Relaxed structures from a DFT study of these cases:
- bulk polar (Pca21) Hf0.5Zr0.5O2; ordered alloy, stress-free
- bulk AlB2-type TiB2; stress-free
- a shorted capacitor of polar (Pca21) Hf0.5Zr0.5O2 (001) between Ti-ended TiB2(0001) electrodes; 8 cation planes thick, ordered alloy, AlB2-type TiB2 strained to fit the film, abrupt single-domain model

They can include metastable forms, forms that only their symmetry keeps from distorting, and reference structures, such as a clean host or a free molecule. Many lattices were held, and may come from another functional. Learned potentials proposed many of the starting structures, and made any amorphous part.

A periodic stack of film and electrode (60 B, 24 Hf, 96 O, 40 Ti and 24 Zr atoms), relaxed in r2SCAN+rVV10 with its third lattice vector free:
244
Lattice="5.2453 0 0 0.0046 15.1053 0 1.7941 5.3789 32.4878" pbc="T T T"
Hf 5.059 5.013 0.011
Hf 5.011 9.976 0.002
O 3.358 5.947 0.711
O 3.438 0.908 0.762
O 0.726 1.49 0.75
O 0.804 6.538 0.783
O 3.343 10.958 0.784
O 0.7 11.604 0.822
O 4.035 3.565 1.143
O 1.384 3.9 1.126
O 1.335 8.994 1.069
O 3.983 13.583 1.09
O 3.998 8.534 1.193
O 1.349 14.044 1.209
Zr 2.719 4.93 2.443
Hf 5.347 2.567 2.452
Hf 5.371 7.603 2.467
Zr 2.716 9.965 2.473
Hf 5.342 12.653 2.486
Zr 2.743 15.003 2.483
O 1.864 1.582 3.197
O 4.492 5.942 3.213
O 1.868 6.608 3.227
O 1.835 11.647 3.244
O 4.491 0.917 3.263
O 4.462 10.991 3.261
O 3.775 3.573 3.706
O 1.132 3.931 3.703
O 3.787 8.605 3.733
O 1.137 8.975 3.702
O 3.783 13.64 3.717
O 1.145 14.011 3.755
Zr 2.409 2.562 4.994
Hf 5.026 4.916 4.983
Zr 2.413 7.597 5.003
Hf 5.021 9.957 5.002
Zr 2.396 12.636 5.02
Hf 5.025 14.989 5.019
O 0.649 1.559 5.745
O 3.283 5.903 5.72
O 0.645 6.592 5.739
O 3.278 10.941 5.74
O 3.273 15.974 5.739
O 0.652 11.625 5.779
O 3.989 3.548 6.253
O 1.346 3.934 6.252
O 3.989 8.588 6.27
O 1.345 8.967 6.256
O 3.984 13.617 6.277
O 1.34 14.004 6.295
Hf 5.359 2.577 7.522
Zr 2.74 4.918 7.526
Hf 5.358 7.606 7.52
Zr 2.727 9.962 7.534
Hf 5.357 12.66 7.555
Zr 2.734 14.994 7.56
O 1.858 1.598 8.246
O 1.872 6.624 8.234
O 4.499 5.927 8.265
O 4.485 10.971 8.285
O 1.856 11.651 8.287
O 4.505 16.001 8.281
O 3.802 3.555 8.794
O 1.157 3.943 8.796
O 3.795 8.596 8.797
O 1.153 8.968 8.797
O 3.796 13.623 8.815
O 1.153 14.016 8.835
Zr 2.411 7.587 10.048
Hf 5.034 9.951 10.046
Zr 2.392 2.57 10.065
Hf 5.027 4.901 10.056
Zr 2.401 12.635 10.092
Hf 5.012 15.009 10.092
O 3.228 15.946 10.732
O 3.29 5.904 10.758
O 0.654 6.586 10.795
O 3.304 10.937 10.825
O 0.637 11.617 10.834
O 0.668 16.665 10.868
O 3.981 3.548 11.338
O 1.341 3.94 11.341
O 4.01 8.578 11.327
O 1.355 8.958 11.338
O 3.957 13.602 11.346
O 1.298 14.005 11.358
Zr 2.771 4.935 12.601
Hf 5.382 7.581 12.594
Zr 2.759 9.884 12.577
Hf 5.381 12.681 12.614
Zr 2.703 15.004 12.596
Hf 5.371 2.677 12.669
O 4.38 16.093 13.149
O 1.843 11.598 13.225
O 1.914 6.68 13.294
O 4.51 5.941 13.374
O 4.361 11.152 13.643
O 1.661 16.506 13.594
O 3.913 13.784 13.85
O 3.768 3.56 13.866
O 1.248 4.069 13.852
O 3.895 8.59 13.858
O 1.211 8.996 13.899
O 1.262 13.899 13.923
Hf 5.27 15.347 14.846
Zr 2.761 12.423 14.914
Zr 2.382 7.577 15.135
Hf 4.988 4.728 15.162
Hf 5.06 9.879 15.191
Zr 2.214 2.679 15.277
O 1.304 11.125 15.928
O 3.754 16.367 15.912
O 0.982 6.233 15.957
O 3.649 6.198 16.118
O 3.756 8.738 16.332
O 3.992 11.36 16.317
O 4.541 14.025 16.338
O 1.935 13.483 16.422
O 1.231 16.115 16.393
O 3.743 3.749 16.526
O 1.084 8.683 16.489
Hf 5.539 12.524 17.234
Zr 2.873 15.068 17.335
Hf 5.097 17.482 17.296
Zr 2.238 5.018 17.392
Hf 4.973 7.322 17.406
Zr 2.523 9.935 17.606
O 5.556 5.573 18.467
O 1.587 11.512 18.686
O 4.381 15.84 18.653
O 4.266 10.019 18.755
O 4.379 12.914 18.863
O 1.698 14.316 18.86
Ti 6.175 3.925 19.871
Ti 3.662 5.473 19.927
Ti 6.188 6.959 19.983
Ti 6.067 15.835 20.004
Ti 3.556 17.366 19.954
Ti 3.534 8.494 20.058
Ti 6.035 9.973 20.052
Ti 3.495 11.453 20.107
Ti 3.509 14.377 20.125
Ti 6.129 12.921 20.151
B 2.677 3.887 21.288
B 4.505 3.881 21.314
B 1.767 5.478 21.307
B 1.729 17.369 21.299
B 5.31 5.398 21.541
B 2.672 6.915 21.544
B 5.283 17.461 21.506
B 4.418 6.916 21.575
B 1.775 8.432 21.591
B 5.272 8.422 21.604
B 2.633 9.926 21.636
B 2.638 15.945 21.568
B 4.39 15.949 21.636
B 4.379 9.928 21.682
B 1.756 11.423 21.687
B 5.25 11.423 21.667
B 2.635 12.929 21.684
B 4.38 12.931 21.715
B 1.766 14.439 21.69
B 5.264 14.443 21.652
O 2.616 3.881 22.714
Ti 3.576 5.458 23.243
Ti 6.163 6.883 23.206
Ti 3.519 8.4 23.234
Ti 6.153 15.985 23.233
Ti 6.025 3.874 23.255
Ti 6.14 9.903 23.256
Ti 3.509 11.419 23.273
Ti 6.134 12.938 23.27
Ti 3.511 14.459 23.263
Ti 3.567 17.41 23.251
B 1.77 5.385 24.886
B 5.263 5.389 24.878
B 2.651 6.894 24.87
B 4.399 6.9 24.882
B 1.773 8.4 24.865
B 5.275 8.401 24.863
B 2.647 9.91 24.869
B 4.395 9.911 24.874
B 1.771 11.424 24.883
B 5.268 11.424 24.881
B 2.645 12.938 24.882
B 4.393 12.938 24.885
B 5.271 14.448 24.875
B 1.769 14.451 24.881
B 2.645 15.96 24.87
B 4.395 15.955 24.889
B 1.769 17.478 24.89
B 5.262 17.47 24.877
B 4.375 18.984 24.912
B 2.636 18.985 25.043
Ti 3.518 5.395 26.531
Ti 6.147 6.883 26.501
Ti 3.522 8.395 26.485
Ti 6.145 9.917 26.482
Ti 3.524 11.432 26.495
Ti 6.144 12.936 26.5
Ti 3.517 14.439 26.495
Ti 6.142 15.954 26.485
Ti 3.514 17.469 26.509
Ti 6.132 18.992 26.522
B 5.274 8.4 28.048
B 2.651 9.916 28.04
B 1.769 5.385 28.149
B 2.648 6.89 28.146
B 4.396 6.89 28.134
B 1.776 8.401 28.102
B 4.398 9.921 28.095
B 1.774 11.434 28.115
B 5.272 11.429 28.126
B 2.649 12.938 28.135
B 4.395 12.936 28.129
B 1.77 14.439 28.125
B 5.268 14.441 28.077
B 2.637 15.948 28.052
B 4.385 15.95 28.096
B 1.759 17.472 28.1
B 5.259 17.469 28.059
B 2.642 18.98 28.101
B 4.391 18.985 28.146
B 5.267 5.382 28.161
Ti 3.577 8.453 29.611
Ti 6.195 9.874 29.601
Ti 6.128 15.969 29.614
Ti 3.501 17.441 29.619
Ti 3.466 5.361 29.723
Ti 6.102 6.933 29.683
Ti 3.472 11.397 29.666
Ti 6.096 12.956 29.701
Ti 3.558 14.483 29.679
Ti 6.173 18.929 29.695
O 5.344 8.558 30.924
O 2.714 9.791 30.907
O 2.647 15.952 30.871
O 5.274 17.433 30.857
O 5.346 14.475 31.058
O 2.676 18.922 31.074
Zr 4.289 12.959 32.393
Hf 6.902 20.366 32.42
Zr 4.227 7.816 32.48
Zr 4.165 17.979 32.48
